Calculated properties

## m-HfO2, Ca–W complex (Ca_Hf–W_Hf), charge -1, spin 1/2, about C1 symmetry, nucleus: Hf with 7 O at 2.03 to 2.33 Å, 3.4 Å from the atom with the most spin
PBEsol on HSE06 geometries results
remark: hardly checked against measurements for such a metal; the isotropic part lacks core polarization
Hf-177 isotropic HFCC: 6.01 MHz
dipolar ¹⁷⁷Hf hyperfine coupling constant T (A∥ = a_iso + 2T): 0.92 MHz